Computed values

- tetragonal ZnRh5Mg2B2 in P4/mbm: r2SCAN bulk modulus 191 GPa